Task: estimate the r²SCAN result for an ordered alloy with indium at a site fraction x = 1/16 on the ruthenium sublattice of ruthenium metal (P63/mmc, no. 194) (electrically neutral P-6m2 cell of Ru15In, tensile test along [0001], fully relaxed apart from the imposed strain) (remark: run without spin, though a magnetic state lies lower at the highest stress).
Answer: transverse strain along [2-1-10] at 1% tensile strain -0.3 %, transverse strain along [2-1-10] at 2.5% tensile strain -0.6 %, transverse strain along [2-1-10] at 5% tensile strain -1.1 %, transverse strain along [2-1-10] at 7.5% tensile strain -1.5 %, transverse strain along [2-1-10] at 10% tensile strain -2.0 % and transverse strain along [2-1-10] at 12.5% tensile strain -2.4 %

Q: What does harmonic transition-state theory on rev-vdW-DF2 give for the reaction Co(CH2CHCH2)(CO)3* → Co(CH2CHCH2)(CO)2* + CO* on Si-terminated CoSi2(111) precovered with 6.1 I per nm² (1.49 nm² cell) (remark: this method missed its lab check on clean surfaces' barriers; the barrier may be far too high, as the path may not begin at the reactant's lowest pose; the layer rearranges into a higher form than its reference, and a lower one may exist; the search may have missed a lower arrangement of the layer; no saddle was found on the path; may be too fast, as any rise to the separated fragments isn't counted)?
A: The log10 kf(200 °C) in s⁻¹ is 3.3, the log10 kf(300 °C) in s⁻¹ is 5.0, the log10 kf(400 °C) in s⁻¹ is 6.1 and the log10(reaction probability per collision from the gas) at 300 °C, site blocking by the layer ignored is -8.8.

Task: estimate the r²SCAN result for oxygen interstitial defect in a-In-Zn-O, In/Zn = 1/2 (remark: a learned potential made the glass; not checked against measurements; it may sooner change its charge at most sites; a lower hop is often missed).
Answer: standard deviation over sites of the lowest single-hop barrier (charge 0, the O-O bond passes to another pair of O) 0.21 eV

Task: estimate the HSE06 result for a substitutional Sb impurity at the B site (SbB) in cubic boron arsenide (ground-state configuration in each charge state) (remark: not checked against measurements).
Answer: E(2+/+) - E_VBM 0.99 eV, shift per unit pressure of the (+2/+1) defect level measured from the valence band edge, ET − EV -1 meV/GPa and pressure coefficient of EC − ε(+2/+1) -6 meV/GPa

Q: What does PBEsol on HSE06 geometries give for the complex formed by a substitutional Zr impurity at the La site and an O vacancy defect (ZrLa–VO) in hexagonal lanthana (P-3m1, no. 164) (charge -2, spin 3/2, on the O site with 4 La at a mean 2.39 Å, about C3v symmetry, nucleus: O with 4 La at 2.35 to 2.43 Å, 2.39 Å from the atom with the most spin, mean of 6 alike)?
A: The isotropic hyperfine parameter a for ¹⁷O is -0.13 MHz, the axial component of the ¹⁷O hyperfine tensor, (A∥ − A_iso)/2 is -0.54 MHz, the e²qQ/h for ¹⁷O is 0.56 MHz and the Voronoi spin population of the atom is 0.044 electrons.

Task: estimate the HSE06 result for Sn_Ga defect near the interface between amorphous Al2O3 and the amorphous InGaZnO4 beneath it (d = 2.5 Å from interface 2 into a-InGaZnO4, local coordination 4 × O) (remark: one site in one model).
Answer: integrated spin density in charge state +1 0.00 μ_B, closest-neighbor bond length of the Sn atom, to O, charge state +1 1.923 Å and partial charge of the tin atom from intrinsic atomic orbitals, charge state +1 1.67 e

Q: What does RPBE + transition-state theory with a kT/h prefactor give for a Si dangling bond (backed by three C) near the interface of nitrided SiO2 on the polar faces of 4H-SiC (0.7 Å into the 4H-SiC from interface 1, the Si face, (0001), of 4H-SiC against nitrided SiO2, total charge 0, reaction: Si-H + HF → Si-F + H2) (remark: one path at one site in one model; the products have a lower arrangement; not checked against measurements)?
A: The common logarithm of the zero-point-corrected back-reaction rate in s⁻¹ at 125 °C is -19.2 and the common logarithm of the zero-point-corrected back-reaction rate in s⁻¹ at 400 °C is -5.8.

Task: estimate the harmonic transition-state theory on optB88-vdW//rev-vdW-DF2 result for HCHO(a) → CH2(a) + O(a) on RuAl(110)-Al/Ru (remark: the same calculation in rev-vdW-DF2 missed its lab check on barriers).
Answer: log10 kf(200 °C) in s⁻¹ 6.7, log10 kf(300 °C) in s⁻¹ 7.8, log10 kf(400 °C) in s⁻¹ 8.7, log10 of the reverse rate coefficient in s⁻¹ per surface site at 300 °C, for unit coverages of the reacting species 0.3 and log10 of the fraction of gas-phase collisions with the surface that lead to reaction at 300 °C 0.0

Q: What does r²SCAN+rVV10 give for a Cl atom (bonded to In, and to Ti of the surface; one of 3 alike) of intact adsorbed InCl3 on clean TiN(100) surface (coverage = 0.86/nm2) (remark: partly dissociated, with a bond stretched by over 18%)?
A: The Cl-In bond distance is 2.82 Å, the distance from adsorbate Cl to the bonded surface Ti atom is 2.45 Å and the vertical distance above the highest heavy atom of the adsorbate-free surface is 2.4 Å.

Q: What does optB88-vdW on rev-vdW-DF2 geometries give for an ordered monolayer of the carboxylic acid C3H6O2 (R-COOH → RCOO* + H*, R = ethyl, H* on a surface anion) on bare AlN(10-10) (2.59 molecules per nm², 2 per cell) (remark: not checked against measurements)?
A: The grafting energy per molecule from the vapour onto the ungrafted surface (favourable when negative) is -4.83 eV.

Task: estimate the r²SCAN molecular dynamics result for the recoil ejection of F from the surface of fluorinated monoclinic ZrO2(-111), with 18.0 F per nm² (kick 25° from the outward normal at a random open azimuth to the F atom, which has 1 F-Zr bond to the surface and is outermost, 1.33 nm² cell at 0 K, one trajectory after a recoil of 8.559 eV).
Answer: normal translational energy En of F at time 6.96 fs 5.42 eV, normal translational energy En of F at time 13.69 fs 3.73 eV, normal translational energy En of F at time 22.81 fs 2.38 eV, normal translational energy En of F at time 34.98 fs 1.52 eV and normal translational energy En of F at time 48.66 fs 1.17 eV

Q: What does ωB97X-D3(BJ) give for the product complex of the vapor-phase ligand redistribution SnCl2 + BBr3 → SnBrCl + BBr2Cl (in the singlet electronic state)?
A: The entropy change from the isolated reactants at 298 K and 1 bar is -170.0 J/(mol K), the length of the extra tin-bromine bond connecting the two reaction partners is 2.74 Å, the Mayer bond order of the additional Sn–Br bond between the two reactants is 0.53 and the sum of Hirshfeld atomic charges Σq over the fragment from reactant 1 is 0.06 e.

Q: What does LAK on r²SCAN geometries give for a Ga atom (bonded to 5 O at 1.87 to 2.00 Å) in a-In-Ga-O (cation ratio In:Ga = 3:1) (no defects, quench #8) (remark: such values missed their lab check; a learned potential made the glass)?
A: The ⁷¹Ga NMR quadrupolar coupling parameter C_Q is 23.4 MHz.

Task: estimate the r²SCAN result for a regular Si atom (as a self-trapping site) near the interface of HfO2/SiO2 on Si0.75Ge0.25(001) strained to Si (2.4 Å into the amorphous SiO2 from interface 1, the upper (001) face of Si0.75Ge0.25 against SiO2, at a site bonded to 4 oxygen atoms) (remark: one site in one model; shallow levels aren't counted).
Answer: charge state with the lowest formation energy at every Fermi level in the Si0.75Ge0.25 gap 0.00 e

Q: What does RPBE//rev-vdW-DF2 give for the reaction Ir(EtCp)(cod)* + H* → Ir(cod)* + EtCpH* on Ir(211) (EtCpH: 1-ethylcyclopentadiene, cod: 1,5-cyclooctadiene) (remark: an adsorbate's ring lies on the surface, and has nearly left its metal; the saddle is only one stage's, and another may be higher; the barrier may be far too high, as the path may not begin at the reactant's lowest pose; DFT didn't follow the whole path)?
A: The activation energy Ea (reference: reactants adsorbed separately) is 1.43 eV.

Q: What does HSE06 on r²SCAN geometries give for an O atom (bonded to 3 Ga; 2.75 Å from the defect) at an O vacancy holding one H (charge -1; as H on metal; the missing O was bonded to 3 Ga; nearest metals Ga at 1.7 Å, Ga at 1.8 Å, Ga at 2.2 Å, Zn at 2.9 Å and Ga at 3.1 Å) in a-Ga-Zn-O (cation ratio Ga:Zn = 2:1) (remark: such values missed their lab check; a learned potential made the glass; metals trap two of the electrons)?
A: The NQCC C_Q for ¹⁷O is 6.03 MHz.

Task: estimate the LDA result for polar orthorhombic (Pca21) Hf0.5Zr0.5O2 with Ti on 12.5% of the cation sites ((001) film at -2% biaxial strain, one quasi-random Hf14Zr14Ti4O64 cell, lowest unconstrained path found for polarization reversal in 32 formula units) (remark: not checked against measurements; the path passes a structure below both polar states).
Answer: polarization reversal barrier 22.9 meV per formula unit

Q: What does r²SCAN give for the complex formed by a substitutional Li impurity at the Ga site and a substitutional Si impurity at the Ga site (LiGa–SiGa) in alpha-gallium(III) nitride (charge 0, Cs symmetry, local vibrational mode: the 4th highest of 11, mainly a stretch of N-Si) (remark: may lie within the host's longitudinal optical band)?
A: The wave number within the harmonic approximation is 756 cm^-1 and the harmonic LVM frequency ω with ³⁰Si instead of ²⁸Si as the defect Si atom is 752 cm^-1.

Q: What does r²SCAN+rVV10 give for a slab model of the monoclinic HfO2 (-111) surface (P21/c, free-standing, 6 cation layers) (with 2 H2O taken up on each face, doped with 1 La for Hf and 1 interstitial H per 44 Å² cell, dopants in the middle layers) (remark: not checked against measurements)?
A: The average effective coordination number (ECN) of lanthanum atoms is 6.6, the mean lanthanum bond length ⟨d⟩ is 2.357 Å, the average q_Bader(La) is 2.14 e, the shortest La–H distance is 3.81 Å and the average change in the vectors between bonded atoms far from any dopant is 0.04 Å.

Q: What does r²SCAN+rVV10 give for cubic rocksalt (B1) ZnO doped with aluminum on 8.33% of the cation sites, charge-balanced by vacancies on 4.17% of the cation sites (stress-free, Zn42Al4O48 SQS supercell, one configuration)?
A: The average effective coordination number of Zn is 5.8, the mean Zn bond length is 2.116 Å, the average effective coordination number of Al is 5.9, the mean Al bond length is 1.937 Å, the average effective coordination number of O is 5.5 and the mean O bond length is 2.092 Å.

Q: What does rev-vdW-DF2 give for an interstitial N atom in the subsurface layers of the Al/Rh-terminated RhAl(110) slab (most stable subsurface site at depths of 2.15 to 4.3 Å, 1.3 N per nm²)?
A: The maximal displacement magnitude among host atoms is 0.41 Å and the lattice distortion energy of the host is 1.05 eV.

Q: What does RPBE on r²SCAN geometries give for the recoil ejection of Mo from the surface of (110) surface of molybdenum, initially bare, with 1.2 hydrogen atoms added per square nanometer (outward normal recoil of Mo (10 Mo-Mo, 1 Mo-H surface bonds, depth 1.11 Å below the top atom), cell area 0.84 nm², 0 K) (remark: the same calculation in r2SCAN missed its lab check on differences between elements' cohesive energies)?
A: The energy to remove a neutral Mo atom to infinity without relaxation is 7.11 eV.

Task: estimate the PBEsol on r²SCAN geometries result for Au on N's site in TaN (P-6m2) (rich limits set by the pure elements or spontaneous vacancies, ignoring other compounds) (remark: not checked against measurements; may not be converged with the cell's size).
Answer: heat of solution of bulk gold at the Ta-rich limit 9.25 eV and heat of solution of bulk gold at the N-rich limit 11.92 eV

Q: What does PBEsol on HSE06 geometries give for the complex formed by substitutional Au and an interstitial Mn atom (Au_Si–Mn_i) in silicon-I (charge 0, spin 2, about Cs symmetry, nucleus: Au with 4 Si at 2.33 to 2.47 Å and 1 Mn at 2.54 Å, part of the defect, 2.54 Å from the atom with the most spin) (remark: transition-metal guests' couplings missed their lab check; sensitive to the k-mesh; rough, as it's sensitive to the k-mesh; the orbital term is left out, and may be large)?
A: The ¹⁹⁷Au isotropic hyperfine coupling constant is 10.3 MHz and the axial hyperfine constant b of the ¹⁹⁷Au nucleus (where A∥ = a + 2b) is -2.18 MHz.